rev-vdW-DF2 predicts that the reaction Ru(Me-amd)(CO)2* → Ru(CO)2* + Me-amd* on Ru(10-11) (Me-amd: N,N'-dimethylacetamidinate) (remark: this method missed its lab check) has an activation barrier from the adsorbed reactant of 0.54 eV.
r2SCAN+rVV10//rev-vdW-DF2 predicts that the reaction MoCp(CO)2(NO)* → Mo(CO)2(NO)* + (Cp)* on Mo(110) precovered with 4.6 H per nm² (simulation cell of 1.75 nm² in the surface plane) (remark: the same calculation in rev-vdW-DF2 missed its lab check on clean surfaces' barriers; DFT didn't follow the whole path) has an activation barrier from the adsorbed reactant of 2.93 eV and an energy of the transition state relative to the gas-phase reactant of -3.80 eV.